Calculations on a Ge-site vacancy paired with P incorporated on the Ge sublattice in alpha-quartz GeO2 (P3_121, trigonal) with HSE06 (remark: the host may rearrange around P_Ge–v_Ge(0); P_Ge–v_Ge can rearrange into a lower defect) yield a transition level ε(0/-) measured from the VBM of 3.30 eV and a transition level ε(0/-) measured down from the CBM of 2.17 eV.